{"formula": "Pb₂CuTeO₆", "sg": "#87", "case": "+1% biaxial strain in the (001) plane", "xc": "PBE+U", "hole effective mass m_h* harmonically averaged over directions [m0]": 0.754, "maximum local spin moment [μB]": 0.723}
{"formula": "Ge₃C", "sg": "#8", "xc": "GFN1-xTB (tight binding)", "volume per atom [Å³/atom]": 18.3}